DFT results

1. diamond cubic Si (Fd-3m), Se on Si's site next to interstitial Cl, charge 0, spin 1/2, about Cs symmetry, nucleus: Si with 4 Si at 2.35 to 2.36 Å, 4.65 Å from the atom with the most spin, mean of 2 alike: DD-PBE0 on HSE06 geometries (remark: probably depends on the cell's size; sensitive to the k-mesh; the isotropic part lacks core polarization) isotropic ²⁹Si hyperfine coupling a -22.4 MHz, axial ²⁹Si hyperfine coupling b (A∥ = a + 2b) -0.16 MHz
2. beta-Si3N4, silicon-site vanadium, charge -2, spin 3/2, about Cs symmetry, nucleus: Si with 4 N at 1.63 to 1.76 Å, 2.95 Å from the atom with the most spin, mean of 2 alike: HSE06 hybrid DFT (remark: the isotropic part lacks core polarization) isotropic ²⁹Si hyperfine coupling a -7.25 MHz, axial ²⁹Si hyperfine coupling b (A∥ = a + 2b) 0.65 MHz
3. 4H-SiC (P63mc), S on C's site next to interstitial C, 4H polytype, charge +1, spin 1/2, on the hexagonal site of C, about C1 symmetry, nucleus: Si with 4 C at 1.86 to 1.89 Å, 2.25 Å from the atom with the most spin: PBEsol on HSE06 geometries (remark: the isotropic part lacks core polarization) isotropic ²⁹Si hyperfine coupling a -32.4 MHz, axial ²⁹Si hyperfine coupling b (A∥ = a + 2b) -1.69 MHz
4. Si2N2O (Cmc21), N_O-C_N, charge +1, spin 1/2, about C1 symmetry, nucleus: Si with 3 N at 1.65 to 1.71 Å and 1 C at 1.83 Å, 1.71 Å from the atom with the most spin: PBEsol on HSE06 geometries (remark: the isotropic part lacks core polarization) isotropic ²⁹Si hyperfine coupling a 8.73 MHz, axial ²⁹Si hyperfine coupling b (A∥ = a + 2b) -6.65 MHz
5. α-quartz SiO2 (P3221), Zr_Si-Zr_Si, charge +1, spin 1/2, about C1 symmetry, nucleus: Si with 4 O at 1.59 to 1.63 Å, 3.5 Å from the atom with the most spin: r2SCAN on HSE06 geometries (remark: the isotropic part lacks core polarization) isotropic ²⁹Si hyperfine coupling a 4.36 MHz, axial ²⁹Si hyperfine coupling b (A∥ = a + 2b) -0.40 MHz
6. zircon-type HfSiO4, Ti_Hf-P_Si, charge -1, spin 1, about Cs symmetry, nucleus: Si with 4 O at 1.60 to 1.63 Å, 3.51 Å from the atom with the most spin: HSE06 hybrid DFT (remark: the isotropic part lacks core polarization) isotropic ²⁹Si hyperfine coupling a -4.42 MHz, axial ²⁹Si hyperfine coupling b (A∥ = a + 2b) -0.37 MHz
7. zincblende Si0.5Ge0.5, Ag_Si, an ordered alloy, charge +1, spin 1, about Cs symmetry, nucleus: Si with 4 Ge at 2.38 to 2.40 Å, 6.21 Å from the atom with the most spin, mean of 2 alike: PBEsol on HSE06 geometries (remark: the isotropic part lacks core polarization) isotropic ²⁹Si hyperfine coupling a -3.27 MHz, axial ²⁹Si hyperfine coupling b (A∥ = a + 2b) -1.82 MHz